Simulation summary

crystal; symmetry; system; experiment; theory; remark; result
MgCd2STe2 (010) surface; Cm, monoclinic; 4.4 Å thick layer; -; DFT-PBEsol; -; ionization energy 5.81 eV
TaIr; Pmma; (001) surface, 14.4 Å film; -; r2SCAN+SOC; -; DOS within ~0.4 eV of E_F 0.788 states/eV per atom
CaAlSiN3 (calcium aluminum silicon nitride); P21, monoclinic; -; CaAlSiN3 (Cmc21): optical gap = 5.3 eV (powder, absorption edge, approximate, diffuse reflection); N12-SX; -; calculated VBM–CBM gap 4.79 eV
Zr5AlSn3; P63/mcm, hexagonal; -; -; r2SCAN+rVV10; -; DOS within ~0.4 eV of E_F 0.618 states/eV per atom
TlPO3 (thallium(I) metaphosphate); P21/c, monoclinic; (001) surface plane, 12.1 Å thick layer; -; DFT-PBEsol; -; surface formation energy 0.14 J/m^2
Mg2NbPd3; P4/mmm, tetragonal; -; -; optB86b-vdW; -; DOS within ~0.2 eV of E_F 0.409 states/eV per atom
BaAu2InSn (100) surface; I-4m2, tetragonal; 6.9 Å thick layer; -; DFT (LDA); -; work function φ 3.90 eV
In6AlSb7; Cm, monoclinic; lead incorporated on the indium sublattice (site 4 of 6), site fraction 1/18; -; DFT (r2SCAN); doubtful; "net μ_spin per cell 0.370 μB; largest local magnetic moment (spin contribution) 0.038 μB"